crystal	space group	theory	ΔHf [eV per atom]
SSeSi	P2_1/c, No. 14	rev-vdW-DF2	-0.56